First-principles data

Ru3IrO8 (Cmmm), -1% biaxial strain in the (010) plane by LAK => mean density of states in a window of roughly ±0.4 eV centred on E<sub>F</sub> 0.481 states/eV per atom, energy difference ΔE with respect to the unstrained lattice 4.803 meV per atom, mean in-plane normal stress in the tension-positive convention -6.828 GPa
trigonal AgAl<sub>12</sub>CuIr<sub>2</sub> (P3m1, #156), pressurized to 15 GPa by WC => mean density of states in a window of roughly ±0.4 eV centred on E<sub>F</sub> 0.323 states/eV per atom
rhombohedral O<sub>4</sub>Re<sub>3</sub> (R-3m, #166), pressurized to 3 GPa by DFT (PBE) => mean density of states in a window of roughly ±0.4 eV centred on E<sub>F</sub> 0.441 states/eV per atom
orthorhombic HfN<sub>4</sub>TaW<sub>2</sub> (Pmm2, #25), ordered, space group Pmm2, 67% unlike pairs by DFT (LDA) => mean density of states in a window of roughly ±0.4 eV centred on E<sub>F</sub> 0.238 states/eV per atom, total energy with respect to the Pmm2 configuration with 44% unlike-atom pairs -23.36 meV per atom
orthorhombic AsFe<sub>2</sub>Sb (Amm2, #38) by DFT (r2SCAN) => mean density of states in a window of roughly ±0.4 eV centred on E<sub>F</sub> 0.748 states/eV per atom, spin polarisation in the vicinity of the Fermi level -37.07 %, maximum local spin moment 2.141 μ_B
HfTaSi4 (Pmma) by DFT (PBE) => mean density of states in a window of roughly ±0.4 eV centred on E<sub>F</sub> 0.378 states/eV per atom
W₂HfSnTe₈ (C2/m, monoclinic) by DFT (r2SCAN) => mean density of states in a window of roughly ±0.4 eV centred on E<sub>F</sub> 0.463 states/eV per atom
trigonal Pt<sub>4</sub>S<sub>3</sub>Se<sub>5</sub> (P3m1, #156), [0001], [1-100] shear strain component = +1.5% by DFT (LDA) => mean density of states in a window of roughly ±0.4 eV centred on E<sub>F</sub> 0.233 states/eV per atom
tetragonal elemental tantalum (I4/mmm, #139) by r2SCAN+rVV10 => mean density of states in a window of roughly ±0.4 eV centred on E<sub>F</sub> 1.096 states/eV per atom
Ba3TaTi2O9 (P4/mmm), +2% biaxial strain in the (001) plane by DFT (PBE) => mean density of states in a window of roughly ±0.4 eV centred on E<sub>F</sub> 0.198 states/eV per atom
trigonal C<sub>8</sub>Mo<sub>3</sub>Si<sub>5</sub> (P3m1, #156) by DFT (LDA) => mean density of states in a window of roughly ±0.4 eV centred on E<sub>F</sub> 0.395 states/eV per atom
trigonal Al<sub>2</sub>C<sub>4</sub>Ta<sub>3</sub>Ti<sub>3</sub> (P-3m1, #164) by DFT (PBEsol) => mean density of states in a window of roughly ±0.4 eV centred on E<sub>F</sub> 0.313 states/eV per atom
tetragonal Ge<sub>3</sub>Nb<sub>5</sub> (I4/mcm, #140), (110)-plane biaxial strain: -4.5% by DFT (PBE) => mean density of states in a window of roughly ±0.4 eV centred on E<sub>F</sub> 0.451 states/eV per atom, energy difference ΔE with respect to the unstrained lattice 82.77 meV per atom, mean in-plane normal stress in the tension-positive convention -18.26 GPa
hexagonal AlC<sub>4</sub>Nb<sub>6</sub>Si (P-6m2, #187), [11-20], [1-100] shear strain component = +4.5% by DFT (PBE) => mean density of states in a window of roughly ±0.4 eV centred on E<sub>F</sub> 0.371 states/eV per atom
B2 MnPd (Pm-3m, #221), (110)-plane biaxial strain: +3% by DFT (r2SCAN) => mean density of states in a window of roughly ±0.4 eV centred on E<sub>F</sub> 0.458 states/eV per atom, maximum local spin moment 4.042 μ_B [observed: unstrained MnPd (CuAuI type, P4/mmm): ordered moment = 4.4 μB (for Mn, 298 K, neutron diffraction)]
monoclinic MoSe<sub>8</sub>Sn<sub>2</sub>V (P2/m, #10) by r2SCAN+rVV10 => mean density of states in a window of roughly ±0.4 eV centred on E<sub>F</sub> 0.535 states/eV per atom
W3NbS4Te4 (Pm), +2.4% biaxial strain in the (010) plane, other dimensions held by optB86b-vdW => mean density of states in a window of roughly ±0.4 eV centred on E<sub>F</sub> 0.372 states/eV per atom
CrTaAs2Cl2 (P-6m2) by DFT (r2SCAN) => mean density of states in a window of roughly ±0.4 eV centred on E<sub>F</sub> 0.301 states/eV per atom
hexagonal Ge<sub>4</sub>Li<sub>9</sub> (P6<sub>3</sub>/mmc, #194), [1-100], [11-20] shear strain component = +3.38% by DFT (PBEsol) => mean density of states in a window of roughly ±0.4 eV centred on E<sub>F</sub> 0.203 states/eV per atom
monoclinic AlGaNSb (Pc, #7) by PBEsol+D3(BJ)+SOC => mean density of states in a window of roughly ±0.4 eV centred on E<sub>F</sub> 0.129 states/eV per atom
triclinic NbS<sub>8</sub>TaW<sub>2</sub> (P1, #1), (100)-plane biaxial strain: -1% by PBE+D3(BJ) (remark: doubtful: it relaxed to a cell whose proportions differ from the given one's by over 8%) => mean density of states in a window of roughly ±0.4 eV centred on E<sub>F</sub> 0.420 states/eV per atom, energy difference ΔE with respect to the unstrained lattice 3.126 meV per atom, mean in-plane normal stress in the tension-positive convention -2.725 GPa
monoclinic AsCNa<sub>2</sub>O<sub>7</sub>Sn (P2<sub>1</sub>/m, #11) by LAK => mean density of states in a window of roughly ±0.4 eV centred on E<sub>F</sub> 0.148 states/eV per atom
orthorhombic FeH<sub>2</sub>MnO<sub>4</sub> (Pmc2<sub>1</sub>, #26), uniaxial strain ε = -1% along [010] by DFT (r2SCAN) => mean density of states in a window of roughly ±0.4 eV centred on E<sub>F</sub> 0.227 states/eV per atom, spin polarisation in the vicinity of the Fermi level -100 %, maximum local spin moment 3.991 μ_B, energy difference ΔE with respect to the unstrained lattice 0.480 meV per atom, stress along the uniaxial loading direction (positive for tension) -1.433 GPa
trigonal Hf<sub>2</sub>N<sub>4</sub>NbTa (P3m1, #156), ordered, space group P3m1, 20% unlike pairs by TPSS => mean density of states in a window of roughly ±0.4 eV centred on E<sub>F</sub> 0.259 states/eV per atom